Relaxed structures from a DFT study of C on Mg's site in MgZnSe2 (P-4m2)

They can include metastable forms and reference structures, such as a clean host or a free molecule. Learned potentials proposed many of the starting structures, and made any amorphous part.

A periodic cell (CMg23Se48Zn24), relaxed in r2SCAN+rVV10:
96
Lattice="0 8.1612 11.6317 8.1612 -12.2419 0 8.1612 12.2419 0" pbc="T T T"
Mg 4.103 -4.054 0.017
Mg 8.173 -4.106 0
Mg 12.377 0.001 0.029
Mg 4.094 4.104 0.026
Mg 8.163 4.071 0.003
Mg 12.272 4.075 0.009
Mg 8.163 -8.266 0.092
Mg 8.12 8.175 0.084
Se 8.151 -10.385 1.429
Se 8.169 -6.144 1.525
Se 4.025 -1.956 1.451
Se 8.158 -2.047 1.502
Se 12.269 -2.043 1.533
Se 4.05 2.049 1.523
Se 8.166 2.023 1.517
Se 12.281 2.04 1.536
Se 4.099 6.144 1.541
Se 8.164 6.098 1.544
Se 12.252 6.134 1.522
Se 8.154 10.252 1.518
Zn 6.082 -2.001 2.84
Zn 1.925 2.032 2.844
Zn 6.137 -6.104 2.906
Zn 10.204 -6.129 2.908
Zn 10.207 -2.026 2.88
Zn 6.11 2.013 2.883
Zn 10.225 2.026 2.884
Zn 14.395 2.032 2.855
Zn 6.128 6.127 2.935
Zn 10.213 6.119 2.917
Zn 6.161 10.232 2.918
Zn 10.153 10.216 2.881
Se 10.21 -4.07 4.271
Se 6.121 -4.037 4.26
Se 2.046 0.005 4.29
Se 6.131 -0.01 4.291
Se 10.21 -0.003 4.285
Se 14.279 0.012 4.315
Se 2.054 4.067 4.28
Se 6.138 4.06 4.278
Se 10.202 4.065 4.282
Se 14.265 4.077 4.259
Se 6.126 8.168 4.312
Se 10.212 8.166 4.279
Mg 8.172 -4.033 5.784
Mg 4.078 -0.004 5.807
Mg 8.179 -0.02 5.823
Mg 12.242 -0.012 5.828
Mg 16.302 4.034 5.752
Mg 4.102 4.063 5.79
Mg 8.17 4.074 5.814
Mg 12.245 4.055 5.796
Mg 4.069 8.187 5.809
Mg 8.179 8.161 5.813
Mg 12.25 8.177 5.798
Mg 8.171 12.218 5.809
Se 8.117 -6.135 7.276
Se 4.092 2.037 7.347
Se 8.17 2.03 7.338
Se 12.248 2.032 7.346
Se 4.085 6.128 7.348
Se 8.17 6.12 7.345
Se 12.225 6.115 7.304
Se 12.281 10.2 7.347
Se 8.166 14.271 7.333
Se 8.266 -2.048 7.386
Se 4.085 10.192 7.379
Se 8.194 10.185 7.357
Zn 2.004 5.655 8.427
Zn 6.182 -2.025 8.701
Zn 6.137 2.014 8.736
Zn 10.205 2.049 8.719
Zn 10.212 6.125 8.736
Zn 14.224 6.113 8.704
Zn 6.151 10.197 8.725
Zn 10.243 10.17 8.735
Zn 10.205 14.199 8.71
Zn 6.128 14.277 8.725
Zn 6.155 6.11 8.751
Zn 10.287 -2.013 8.871
Se 14.412 8.158 10.047
Se 6.156 -0.012 10.121
Se 6.127 4.068 10.105
Se 10.213 4.084 10.107
Se 14.297 4.087 10.099
Se 10.282 8.145 10.14
Se 6.075 8.157 10.11
C 2.123 8.624 10.146
Se 6.125 12.238 10.111
Se 10.22 12.207 10.125
Se 10.182 16.239 10.149
Se 10.197 0.056 10.158
Se 0.823 7.616 10.582
Mg 3.929 8.264 11.519
Mg 12.255 4.088 11.628
Mg 8.171 8.154 11.609

A periodic cell (CMg11Se24Zn12, charge -2), relaxed in r2SCAN+rVV10:
48
Lattice="-4.0806 -8.1612 -5.8158 4.0806 -8.1612 5.8158 -8.1612 4.0806 5.8158" pbc="T T T"
Zn -2.167 -10.183 -2.933
Zn -6.111 -6.082 -2.948
Zn -2.221 -6.038 -2.912
Se -2.086 -12.224 -1.513
Se -6.208 -8.118 -1.505
Se -2.092 -8.11 -1.518
Se -6.228 -4.06 -1.494
Se -2.117 -4.017 -1.478
Se -10.495 -4.894 -1.126
Mg -4.139 -8.095 -0.027
Mg -0.08 -8.136 0.023
Mg -4.171 -4.021 0.014
Mg -8.331 -3.879 0.043
Mg -0.051 -12.297 0.055
Mg -8.212 -8.066 0.064
Mg -0.087 -3.995 0.097
Se -0.065 -14.367 1.471
Se -0.057 -10.189 1.531
Se -4.095 -10.14 1.466
Se -4.127 -6.073 1.545
Se -0.08 -1.928 1.525
Se -0.044 -6.102 1.558
Se -8.196 -6.01 1.572
Se -4.139 -1.993 1.554
Se -8.208 -1.946 1.668
Zn -6.123 -10.213 2.927
Zn -2.094 -10.202 2.906
Zn -6.187 -6.065 2.938
Zn -2.081 -6.119 2.938
Zn -2.035 -2.021 2.9
Zn 1.948 -10.077 2.993
Zn 2.003 -6.18 2.991
Zn -6.151 -2.067 2.965
Se -2.066 -8.166 4.32
Se -6.217 -8.077 4.27
Se -2.097 -4.068 4.316
C -5.674 -11.42 4.377
Se 2.168 -8.131 4.381
Se -6.163 -4.066 4.356
Se -6.183 -0.091 4.368
Mg -4.186 -8.247 5.755
Mg 0.074 -8.13 5.777
Mg -0.04 -4.07 5.826
Mg -4.113 -4.036 5.86
Se -4.255 -6.165 7.239
Se -0.11 -6.112 7.365
Se -4.116 -1.993 7.362
Zn -2.262 -6.374 8.562

A periodic cell (CMg11Se24Zn12, charge -2, net moment 2 μB), relaxed in r2SCAN+rVV10:
48
Lattice="-4.0806 -8.1612 -5.8158 4.0806 -8.1612 5.8158 -8.1612 4.0806 5.8158" pbc="T T T"
Zn -6.045 -6.104 -2.962
Zn -2.182 -6.069 -2.956
Zn -2.199 -10.198 -2.932
Se -2.088 -12.226 -1.495
Se -6.208 -8.126 -1.497
Se -2.077 -8.123 -1.531
Se -6.188 -4.072 -1.527
Se -2.093 -4.051 -1.511
Mg -8.336 -3.961 -0.11
Mg -4.124 -12.218 0.032
Mg -4.126 -8.09 -0.04
Mg -0.077 -8.148 0.026
Mg -4.14 -4.02 -0.006
Mg -0.048 -12.314 0.061
Mg -8.222 -8.128 0.062
Mg -0.091 -4.007 0.101
Se -0.029 -14.409 1.439
Se -0.036 -10.203 1.532
Se -4.085 -10.117 1.474
Se -4.13 -6.066 1.53
Se -8.25 -6.023 1.514
Se -0.056 -6.113 1.562
Se -8.215 -2.011 1.551
Se -4.144 -2.008 1.555
Se -0.13 -1.972 1.568
Zn -2.076 -10.195 2.898
Zn -2.092 -6.118 2.943
Zn -6.215 -6.004 2.879
Zn -6.191 -2.083 2.919
Zn -2.065 -2.055 2.949
Zn 1.98 -10.098 2.984
Zn -6.075 -10.027 2.98
Zn 1.988 -6.178 3.002
C -5.765 -11.402 4.311
Se -2.08 -8.166 4.32
Se -6.203 -7.962 4.297
Se 2.103 -8.143 4.377
Se -6.161 -4.057 4.357
Se -2.114 -4.095 4.359
Se -6.195 -0.141 4.367
Mg -4.165 -8.172 5.795
Mg 0.04 -8.135 5.797
Mg -4.122 -4.059 5.912
Se -4.142 -6.157 7.342
Se -0.045 -6.103 7.38
Se -4.09 -2.004 7.42
Zn -2.079 -6.321 8.712
Se -2.604 -4.77 10.502

A periodic cell (CMg11Se24Zn12, charge -3, net moment 1 μB), relaxed in r2SCAN+rVV10 with forces of up to 0.14 eV/Å left:
48
Lattice="-4.0806 -8.1612 -5.8158 4.0806 -8.1612 5.8158 -8.1612 4.0806 5.8158" pbc="T T T"
Zn -5.973 -6.15 -2.934
Zn -2.019 -10.121 -2.804
Zn -2.043 -6.145 -2.839
Se -1.944 -12.131 -1.467
Se -6.084 -4.109 -1.473
Se -6.145 -8.146 -1.427
Se -1.98 -8.136 -1.371
Se -1.99 -4.227 -1.42
Mg -3.982 -12.321 0.034
Mg -8.211 -4.099 -0.033
Mg -4.082 -8.197 0.062
Mg 0.053 -8.053 0.138
Mg -4.009 -4.123 0.072
Se -0.076 -10.262 1.434
Se -0.05 -5.893 1.412
Se -8.126 -2.071 1.536
Se 0.121 -14.412 1.588
Se -4.103 -10.266 1.584
Se -4.057 -6.171 1.628
Se -8.13 -6.083 1.588
Se -4.04 -2.077 1.624
Se 0.067 -1.898 1.751
Zn 1.863 -5.947 2.797
Zn -2.033 -10.236 2.935
Zn -1.906 -6.155 2.925
Zn -6.19 -10.336 2.976
Zn -6.111 -6.147 2.986
Zn -1.945 -2.078 2.988
Zn -6.129 -1.968 2.975
Zn 1.668 -10.298 3.081
Se -6.175 -12.376 4.309
Se -6.03 -8.23 4.334
Se -1.83 -8.211 4.34
Se -6.235 0.096 4.341
Se -6.096 -4.069 4.354
Se -2.004 -4.14 4.394
C 2.298 -9.2 4.547
Se 2.61 -7.34 4.56
Mg -8.375 1.689 5.145
Mg 0.476 -8.419 5.629
Mg -3.937 -8.16 5.85
Mg -4.165 0.071 5.82
Mg -8.087 -8.354 5.885
Mg -4.055 -4.12 5.908
Se 0.142 -6.281 7.261
Se -4.091 -1.987 7.296
Se -4.105 -6.164 7.401
Zn -1.876 -6.136 8.623

A periodic cell (CMg11Se24Zn12, charge -2, net moment 2 μB), relaxed in r2SCAN+rVV10 with forces of up to 0.15 eV/Å left:
48
Lattice="-4.0806 -8.1612 -5.8158 4.0806 -8.1612 5.8158 -8.1612 4.0806 5.8158" pbc="T T T"
Zn -6.064 -6.096 -2.955
Zn -2.19 -6.06 -2.964
Zn -2.204 -10.197 -2.939
Se -2.071 -8.117 -1.551
Se -2.101 -12.227 -1.498
Se -6.202 -8.124 -1.494
Se -6.138 -4.063 -1.521
Se -2.074 -4.052 -1.509
Mg -4.11 -8.063 -0.057
Mg -8.293 -3.956 -0.118
Mg -0.078 -8.143 0.015
Mg -4.109 -4.01 0.008
Mg -0.059 -12.309 0.054
Mg -4.128 -12.22 0.051
Mg -8.212 -8.153 0.071
Mg -0.081 -4.021 0.111
Se -0.047 -14.399 1.439
Se -4.044 -10.089 1.446
Se -0.033 -10.196 1.521
Se -4.127 -6.059 1.537
Se -8.262 -6.027 1.489
Se -8.219 -2.01 1.549
Se -0.052 -6.122 1.57
Se -4.144 -2.001 1.569
Se -0.131 -1.975 1.561
Zn -2.061 -10.189 2.904
Zn -6.229 -6.032 2.867
Zn -6.195 -2.081 2.922
Zn -6.02 -10.065 2.956
Zn 1.966 -10.096 2.988
Zn 1.996 -6.183 3.009
Zn -2.09 -6.119 2.952
Zn -2.059 -2.052 2.955
C -5.627 -11.504 4.203
Se -2.084 -8.162 4.33
Se -6.212 -8.002 4.281
Se -6.165 -4.072 4.34
Se 2.062 -8.146 4.393
Se -2.111 -4.093 4.363
Se -6.19 -0.144 4.38
Mg -4.178 -8.176 5.79
Mg 0.012 -8.109 5.839
Mg -4.131 -4.067 5.903
Se -4.168 -6.162 7.337
Se -0.093 -6.082 7.434
Se -4.078 -2.028 7.428
Zn -2.158 -6.294 8.777
Se -2.706 -4.673 10.507

A periodic cell (CMg11Se24Zn12, charge -3, net moment 1 μB), relaxed in r2SCAN+rVV10:
48
Lattice="-4.0806 -8.1612 -5.8158 4.0806 -8.1612 5.8158 -8.1612 4.0806 5.8158" pbc="T T T"
Zn -6.045 -6.084 -2.959
Zn -2.164 -10.179 -2.94
Zn -2.165 -6.05 -2.938
Se -2.093 -12.224 -1.511
Se -6.2 -8.115 -1.494
Se -2.079 -8.11 -1.513
Se -6.175 -4.083 -1.501
Se -2.08 -4.024 -1.495
Mg -8.375 -3.933 -0.085
Mg -0.04 -12.307 0.04
Mg -4.11 -12.22 0.037
Mg -8.229 -8.052 0.046
Mg -4.125 -8.096 -0.024
Mg -0.078 -8.144 0.04
Mg -4.129 -4.016 0.001
Mg -0.054 -3.957 0.082
Se -0.015 -14.384 1.452
Se -0.058 -10.204 1.537
Se -4.114 -10.123 1.46
Se -4.132 -6.06 1.539
Se -0.09 -6.084 1.55
Se -8.208 -6.002 1.549
Se -4.127 -2.005 1.565
Se -0.109 -1.942 1.576
Se -8.173 -2.038 1.654
Zn -6.241 -10.168 2.947
Zn -2.124 -10.226 2.9
Zn -6.211 -6.013 2.921
Zn 2.005 -10.091 2.951
Zn 1.958 -6.172 2.975
Zn -2.109 -6.136 2.956
Zn -6.15 -2.072 2.98
Zn -2.042 -2.053 2.956
Se -2.095 -8.191 4.323
Se 2.105 -8.133 4.345
Se -6.237 -7.992 4.253
C -5.655 -11.262 4.389
Se -6.154 -4.061 4.384
Se -2.109 -4.101 4.363
Se -6.176 -0.111 4.358
Se -6.521 -12.97 4.695
Mg -4.237 -8.353 5.74
Mg 0.045 -8.138 5.777
Mg -4.121 -4.099 5.917
Se -4.172 -6.244 7.258
Se -4.176 -1.988 7.327
Se -0.042 -6.119 7.359
Zn -2.144 -6.254 8.684

A periodic cell (CMg23Se48Zn24, charge +2), relaxed in r2SCAN+rVV10:
96
Lattice="0 8.1612 11.6317 8.1612 -12.2419 0 8.1612 12.2419 0" pbc="T T T"
Mg 8.153 -4.126 0.007
Mg 8.162 0.014 0.017
Mg 4.102 4.109 0.008
Mg 8.16 4.149 0.038
Mg 12.217 4.11 0.015
C 8.159 12.24 0.014
Mg 4.025 0.008 0.062
Mg 12.303 0.006 0.063
Se 8.159 10.595 1.245
Se 8.154 -10.602 1.251
Se 8.159 -6.218 1.499
Se 8.162 -2.058 1.516
Se 4.125 -2.048 1.513
Se 12.195 -2.049 1.511
Se 4.112 2.06 1.524
Se 8.154 2.078 1.537
Se 12.189 2.059 1.522
Se 4.083 6.13 1.533
Se 12.234 6.131 1.541
Se 8.16 6.242 1.528
Zn 6.125 -6.144 2.887
Zn 10.194 -6.148 2.884
Zn 6.158 -2.043 2.932
Zn 10.164 -2.044 2.933
Zn 2.115 1.935 2.887
Zn 14.171 1.942 2.898
Zn 6.12 6.152 2.909
Zn 10.198 6.155 2.92
Zn 6.029 10.299 2.875
Zn 10.298 10.3 2.885
Zn 6.142 2.069 2.951
Zn 10.161 2.065 2.956
Se 2.004 4.007 4.217
Se 14.302 4.011 4.222
Se 6.144 8.25 4.236
Se 10.181 8.25 4.243
Se 6.115 -4.109 4.279
Se 10.206 -4.112 4.279
Se 2.042 -0.007 4.344
Se 6.111 0.002 4.296
Se 10.2 -0.001 4.303
Se 14.265 -0.009 4.341
Se 6.097 4.128 4.316
Se 10.209 4.126 4.317
Mg 8.161 -4.084 5.779
Mg 8.153 0.007 5.811
Mg 4.025 4.106 5.816
Mg 8.151 4.11 5.831
Mg 12.277 4.101 5.819
Mg 4.089 8.181 5.805
Mg 8.16 8.196 5.811
Mg 12.237 8.183 5.807
Mg 8.154 16.286 5.78
Mg 4.115 -0.033 5.878
Mg 12.194 -0.043 5.884
Mg 8.153 12.229 5.871
Se 8.157 -6.123 7.306
Se 8.166 -2.063 7.335
Se 8.153 2.043 7.325
Se 12.239 2.047 7.332
Se 4.068 2.051 7.33
Se 8.156 14.294 7.35
Se 4.01 6.165 7.394
Se 8.156 6.16 7.351
Se 12.299 6.163 7.391
Se 4.018 10.15 7.447
Se 8.17 10.195 7.392
Se 12.313 10.157 7.437
Zn 6.114 2.076 8.694
Zn 10.189 2.076 8.693
Zn 14.358 6.034 8.739
Zn 1.948 6.059 8.75
Zn 6.108 6.134 8.734
Zn 10.203 6.136 8.734
Zn 6.109 14.253 8.71
Zn 10.201 14.258 8.714
Zn 6.219 -1.954 8.774
Zn 10.11 -1.952 8.779
Zn 6.122 10.202 8.765
Zn 10.22 10.202 8.767
Se 6.103 0.046 10.128
Se 10.214 0.047 10.129
Se 2.052 4.06 10.118
Se 6.125 4.086 10.099
Se 10.181 4.088 10.095
Se 14.257 4.052 10.121
Se 6.06 8.162 10.146
Se 10.267 8.161 10.149
Se 6.133 12.25 10.125
Se 10.188 12.251 10.127
Se 1.652 8.161 10.414
Se 14.677 8.16 10.411
Mg 8.158 -0.085 11.58
Mg 4.102 4.065 11.629
Mg 12.201 4.066 11.626
Mg 8.155 16.408 11.572

A periodic cell (CMg23Se48Zn24, charge -2, net moment 2 μB), relaxed in r2SCAN+rVV10:
96
Lattice="0 8.1612 11.6317 8.1612 -12.2419 0 8.1612 12.2419 0" pbc="T T T"
Mg 8.176 -8.27 0.034
Mg 12.263 -4.06 0.001
Mg 4.054 -4.044 0.004
Mg 12.268 4.066 0
Mg 8.136 8.227 0.071
Se 8.203 -10.381 1.372
Se 8.162 -6.145 1.508
Se 4.055 -1.978 1.492
Se 8.147 -2.046 1.521
Se 12.247 -2.036 1.54
Se 4.085 2.05 1.545
Se 8.162 2.03 1.512
Se 12.27 2.028 1.516
Se 4.085 6.12 1.509
Se 8.152 6.103 1.522
Se 12.257 6.131 1.515
Se 8.092 10.267 1.516
Zn 1.938 2.039 2.822
Zn 14.433 2.022 2.784
Zn 10.092 10.205 2.829
Zn 6.138 -6.121 2.911
Zn 10.2 -6.127 2.896
Zn 6.073 -2.038 2.874
Zn 10.208 -2.041 2.89
Zn 6.113 2.026 2.894
Zn 10.23 2.033 2.871
Zn 6.113 6.114 2.905
Zn 10.203 6.13 2.889
Zn 6.171 10.16 2.918
Se 14.29 4.052 4.24
Se 6.141 -4.071 4.29
Se 10.188 -4.084 4.284
Se 2.05 0 4.269
Se 6.136 -0.011 4.29
Se 10.187 0.008 4.278
Se 14.291 0.019 4.259
Se 2.045 4.07 4.272
Se 6.12 4.069 4.29
Se 10.21 4.077 4.269
Se 6.092 8.113 4.333
Se 10.213 8.161 4.273
Mg 4.069 -0.018 5.789
Mg 8.165 -0.029 5.844
Mg 12.267 0.057 5.758
Mg 4.07 4.071 5.808
Mg 8.167 4.093 5.792
Mg 12.268 4.106 5.78
Mg 16.313 4.05 5.776
Mg 4.046 8.172 5.841
Mg 8.168 8.157 5.789
Mg 12.248 8.168 5.801
Mg 8.163 12.217 5.768
Mg 8.176 -4.074 5.856
Se 8.138 -6.172 7.297
Se 4.083 2.02 7.331
Se 8.149 2.064 7.323
Se 12.244 2.08 7.319
Se 8.162 6.126 7.332
Se 12.253 6.131 7.322
Se 8.181 10.187 7.328
Se 12.273 10.196 7.332
Se 4.121 10.271 7.263
Se 8.155 14.245 7.318
Se 8.221 -2.041 7.388
Se 4.055 6.111 7.357
Zn 6.119 2.017 8.737
Zn 10.197 2.163 8.698
Zn 2.013 5.895 8.703
Zn 6.117 6.119 8.72
Zn 10.221 6.17 8.701
Zn 6.115 10.191 8.689
Zn 10.231 10.155 8.701
Zn 10.193 14.167 8.706
Zn 6.122 14.298 8.725
Zn 6.145 -2.148 8.788
Zn 10.302 -1.869 8.778
Zn 14.282 6.221 8.776
Se 6.137 -0.018 10.099
Se 10.184 0.204 10.104
Se 6.113 4.077 10.105
Se 14.293 4.093 10.095
Se 10.206 4.162 10.112
Se 6.104 8.156 10.094
Se 10.23 8.159 10.126
C 2.462 8.975 10.091
Se 6.109 12.233 10.089
Se 10.21 12.164 10.115
Se 10.171 16.124 10.133
Se 14.435 8.152 10.184
Se 1.537 7.456 10.492
Mg 3.948 8.256 11.519
Mg 8.159 4.067 11.63
Mg 8.152 8.149 11.609
Mg 12.364 8.151 11.588
Mg 4.048 12.219 11.613
Mg 8.149 12.235 11.616

A periodic cell (CMg23Se48Zn24, charge -1, net moment 1 μB), relaxed in r2SCAN+rVV10:
96
Lattice="0 8.1612 11.6317 8.1612 -12.2419 0 8.1612 12.2419 0" pbc="T T T"
Mg 8.17 -4.092 0
Mg 12.257 -4.059 0.001
Mg 4.08 -4.037 0.01
Mg 4.084 4.098 0.015
Mg 8.162 4.08 -0.001
Mg 12.27 4.079 0.009
Mg 8.171 -8.263 0.064
Mg 8.119 8.21 0.089
Se 8.201 -10.379 1.403
Se 8.174 -6.139 1.512
Se 4.035 -1.958 1.48
Se 8.149 -2.041 1.515
Se 12.254 -2.03 1.532
Se 8.17 2.041 1.529
Se 12.281 2.034 1.523
Se 4.095 6.144 1.534
Se 8.166 6.108 1.539
Se 12.251 6.148 1.517
Se 8.117 10.283 1.502
Se 4.079 2.09 1.58
Zn 14.425 2.014 2.808
Zn 6.14 -6.104 2.9
Zn 10.202 -6.125 2.908
Zn 6.072 -2.018 2.869
Zn 10.209 -2.03 2.881
Zn 1.931 2.047 2.862
Zn 6.129 2.037 2.921
Zn 10.239 2.032 2.882
Zn 6.127 6.126 2.922
Zn 10.213 6.127 2.918
Zn 6.174 10.19 2.897
Zn 10.099 10.214 2.856
Se 14.269 4.064 4.227
Se 6.123 -4.052 4.278
Se 10.199 -4.073 4.279
Se 2.051 0.004 4.284
Se 6.141 -0.009 4.304
Se 10.199 0.002 4.285
Se 14.294 0.009 4.275
Se 2.052 4.084 4.298
Se 6.144 4.084 4.306
Se 10.215 4.075 4.285
Se 6.113 8.146 4.318
Se 10.21 8.169 4.282
Mg 8.169 -4.045 5.816
Mg 4.082 -0.009 5.811
Mg 12.263 0.04 5.778
Mg 16.289 4.033 5.751
Mg 4.096 4.082 5.813
Mg 8.184 4.085 5.821
Mg 12.268 4.085 5.797
Mg 4.063 8.181 5.814
Mg 8.171 8.157 5.801
Mg 12.243 8.174 5.809
Mg 8.167 12.222 5.785
Mg 8.18 -0.031 5.852
Se 8.075 -6.157 7.265
Se 4.091 2.039 7.347
Se 8.163 2.044 7.345
Se 12.25 2.056 7.338
Se 8.159 6.128 7.346
Se 12.241 6.128 7.324
Se 4.132 10.242 7.299
Se 8.195 10.19 7.332
Se 8.158 14.261 7.325
Se 8.246 -2.054 7.407
Se 4.058 6.136 7.365
Se 12.295 10.197 7.352
Zn 1.954 5.75 8.493
Zn 6.131 2.011 8.749
Zn 10.206 2.085 8.719
Zn 6.136 6.121 8.749
Zn 10.215 6.15 8.719
Zn 6.149 10.204 8.698
Zn 10.243 10.165 8.707
Zn 10.197 14.186 8.703
Zn 6.125 14.292 8.733
Zn 6.167 -2.137 8.789
Zn 10.332 -1.966 8.795
Zn 14.234 6.205 8.791
Se 6.147 -0.022 10.119
Se 10.203 0.092 10.129
Se 6.119 4.077 10.111
Se 10.21 4.116 10.107
Se 14.294 4.094 10.105
Se 6.102 8.172 10.103
Se 10.246 8.157 10.13
C 2.434 8.787 10.101
Se 6.123 12.238 10.103
Se 10.216 12.193 10.118
Se 10.172 16.21 10.129
Se 14.455 8.146 10.189
Se 1.354 7.466 10.474
Mg 8.169 8.163 11.622
Mg 12.367 8.162 11.609
Mg 4 8.304 11.588

A periodic cell (CMg11Se24Zn12, charge +2), relaxed in r2SCAN+rVV10:
48
Lattice="-4.0806 -8.1612 -5.8158 4.0806 -8.1612 5.8158 -8.1612 4.0806 5.8158" pbc="T T T"
Zn -2.187 -6.107 -2.971
Zn -6.072 -6.027 -2.924
Se -6.073 -8.112 -1.556
Se -2.043 -12.117 -1.478
Se -2.047 -8.105 -1.485
Se -6.286 -4.054 -1.467
Se -2.122 -4.117 -1.489
Mg -4.119 -12.186 0.036
Mg 0.022 -8.113 0.043
Mg -4.198 -4.126 0.007
Mg 0.014 -12.212 0.121
Mg -4.087 -8.213 0.054
Mg -8.308 -4.116 0.111
Se 0.003 -1.674 1.138
Se -0.067 -14.341 1.452
Se -8.079 -6.186 1.528
Se -4.173 -2.063 1.503
Se -8.249 -2.036 1.535
Se 0.019 -10.124 1.628
Se -4.033 -6.149 1.551
Se 0.066 -6.046 1.586
Se -4.094 -10.216 1.656
Zn -6.189 -9.96 2.849
Zn -6.043 -6.124 2.942
Zn -2.011 -6.075 2.932
Zn -6.212 -2.106 2.888
Zn -2.224 -1.914 2.892
Zn -2.015 -10.157 3.027
Zn -9.947 -5.998 3.009
Se -1.974 -3.966 4.201
Se -1.867 -8.085 4.344
Se -6.129 -4.095 4.305
Se -6.132 -0.066 4.29
Se -6.105 -8.128 4.378
Se -6.559 -12.371 4.504
Se 2.467 -8.273 4.506
C -8.168 3.543 5.427
Mg -4.033 -4.088 5.728
Mg -8.198 -0.008 5.748
Mg -4.047 -0.007 5.745
Mg -3.973 -8.198 5.793
Mg 0.138 -8.136 5.944
Se -4.082 -6.117 7.294
Se -4.058 -2.053 7.293
Se -0.031 -6.053 7.398
Zn -6.017 -1.721 8.621
Zn -6.065 -6.281 8.687
Zn -2.102 -6.308 8.652

A periodic cell (CMg23Se48Zn24, charge +1, net moment 1 μB), relaxed in r2SCAN+rVV10:
96
Lattice="0 8.1612 11.6317 8.1612 -12.2419 0 8.1612 12.2419 0" pbc="T T T"
Mg 4.09 4.099 0.014
Mg 8.161 4.146 0.03
Mg 12.242 4.092 0.015
Mg 8.167 -8.213 0.126
Mg 12.362 0.043 0.07
Mg 3.964 0.052 0.071
Se 8.165 10.519 1.107
Se 8.181 -10.303 1.505
Se 8.169 -6.085 1.532
Se 4.123 -2.038 1.468
Se 8.166 -2.005 1.489
Se 12.213 -2.04 1.479
Se 8.167 2.096 1.548
Se 4.091 6.156 1.516
Se 8.168 6.238 1.511
Se 12.257 6.152 1.514
Se 4.06 2.083 1.56
Se 12.289 2.079 1.559
Zn 6.043 10.356 2.839
Zn 10.301 10.362 2.836
Zn 6.133 -6.093 2.905
Zn 10.21 -6.089 2.895
Zn 6.154 -1.999 2.891
Zn 10.177 -2 2.891
Zn 1.968 2.131 2.9
Zn 6.116 2.102 2.933
Zn 10.227 2.098 2.92
Zn 14.389 2.117 2.891
Zn 6.124 6.194 2.895
Zn 10.22 6.192 2.881
Se 6.163 8.289 4.208
Se 10.166 8.293 4.202
Se 6.104 -4.039 4.269
Se 10.224 -4.041 4.27
Se 2.056 0.043 4.298
Se 6.114 0.026 4.281
Se 10.219 0.03 4.277
Se 14.289 0.041 4.297
Se 2.068 4.138 4.31
Se 14.272 4.131 4.309
Se 6.128 4.162 4.304
Se 10.209 4.159 4.292
Mg 8.162 -4.087 5.748
Mg 4.101 -0.039 5.847
Mg 8.167 0.038 5.779
Mg 12.234 -0.034 5.84
Mg 0.007 4.058 5.782
Mg 4.094 4.11 5.846
Mg 8.172 4.124 5.826
Mg 12.239 4.11 5.836
Mg 4.106 8.209 5.779
Mg 8.165 8.213 5.789
Mg 12.212 8.207 5.772
Mg 8.172 12.212 5.818
Se 8.17 -6.121 7.287
Se 8.161 -2.042 7.296
Se 4.1 2.032 7.336
Se 12.238 2.035 7.331
Se 8.169 2.058 7.329
Se 8.164 6.188 7.343
Se 8.175 14.266 7.325
Se 4.076 6.188 7.359
Se 12.255 6.189 7.354
Se 4.02 10.167 7.429
Se 8.163 10.197 7.381
Se 12.314 10.161 7.432
Zn 10.095 -1.942 8.749
Zn 6.135 2.038 8.716
Zn 10.2 2.041 8.714
Zn 2.007 6.044 8.678
Zn 14.327 6.05 8.664
Zn 6.13 6.159 8.741
Zn 10.204 6.158 8.737
Zn 6.127 14.24 8.688
Zn 10.216 14.237 8.697
Zn 6.233 -1.948 8.759
Zn 6.113 10.207 8.76
Zn 10.213 10.206 8.754
Se 2.065 4.047 10.065
Se 6.138 4.093 10.077
Se 10.197 4.096 10.077
Se 14.27 4.054 10.052
Se 10.2 12.243 10.126
Se 6.128 12.251 10.12
Se 6.157 0.024 10.157
Se 10.175 0.026 10.155
Se 6.031 8.181 10.153
Se 10.298 8.181 10.151
Se 1.669 8.033 10.255
Se 14.662 8.035 10.26
C 8.165 19.967 11.244
Mg 8.164 16.358 11.519
Mg 4.102 4.073 11.59
Mg 8.167 4.092 11.617
Mg 12.236 4.076 11.586
Mg 8.161 8.229 11.628

A periodic cell (CMg11Se24Zn12, charge +1, net moment 1 μB), relaxed in r2SCAN+rVV10 with forces of up to 0.12 eV/Å left:
48
Lattice="-4.0806 -8.1612 -5.8158 4.0806 -8.1612 5.8158 -8.1612 4.0806 5.8158" pbc="T T T"
Zn -6.116 -6.176 -2.988
Se -2.043 -12.146 -1.552
Se -6.083 -8.162 -1.56
Se -2.066 -4.154 -1.587
Se -6.159 -4.133 -1.582
Se -2.04 -8.159 -1.528
Mg -4.083 -12.188 0.001
Mg -8.131 -8.164 -0.029
Mg -4.079 -8.191 0.035
Mg -8.205 -4.094 -0.007
Mg -4.112 -4.114 -0.043
Se 0.008 -1.757 1.242
Se -0.008 -14.537 1.275
Se -8.128 -6.129 1.498
Se -4.038 -6.125 1.523
Se -4.08 -2.052 1.47
Se -8.137 -2.034 1.478
Se -4.099 -10.213 1.624
Se 0.058 -10.199 1.575
Se 0.094 -6.088 1.562
Zn -10.187 -6.033 2.814
Zn -10.199 -2.12 2.804
Zn -2.025 -1.959 2.793
Zn -2.002 -10.19 2.939
Zn -6.083 -6.105 2.894
Zn -1.985 -6.092 2.893
Zn -6.106 -2.048 2.882
Zn -6.169 -10.163 2.985
Se -1.975 -3.997 4.195
Se -6.078 -8.122 4.318
Se -1.911 -8.124 4.292
Se -6.105 -4.069 4.277
Se -6.108 -0.014 4.282
Se -6.431 -12.23 4.52
Se 2.364 -8.151 4.503
Mg -4.022 -4.043 5.745
Mg -8.144 -8.157 5.796
Mg -3.99 -8.135 5.793
Mg -8.131 -4.068 5.829
Mg -8.172 0.014 5.764
Mg 0.098 -8.111 5.881
Se -4.052 -6.074 7.313
Se -4.038 -2.038 7.335
Se -0.059 -6.055 7.382
Zn -6.027 -6.147 8.757
Zn -2.114 -6.119 8.787
Zn -6.009 -1.976 8.77
C -4.077 -4.078 11.584
